Calculated properties

At the G0W0@ωB97X-D3(BJ)//ωB97X-D3(BJ) level, gaseous Ir(hfac)(cod) (name: (1,5-cyclooctadiene)(hexafluoroacetylacetonato)iridium) (remark: not checked against measurements) shows a binding energy of occupied level 31 (counted from the highest, with levels of like energy grouped) of 18.5 eV, a binding energy of occupied level 32 (counted from the highest, with levels of like energy grouped) of 19.8 eV, a binding energy of occupied level 33 (counted from the highest, with levels of like energy grouped) of 20.4 eV, a binding energy of occupied level 34 (counted from the highest, with levels of like energy grouped) of 21.0 eV, a binding energy of occupied level 35 (counted from the highest, with levels of like energy grouped) of 21.6 eV and a binding energy of occupied level 36 (counted from the highest, with levels of like energy grouped) of 22.1 eV.